Simulation summary

| crystal | space group | method | bulk modulus [GPa] |
|---|---|---|---|
| OsBi2 | Pnnm | PBEsol | 113 |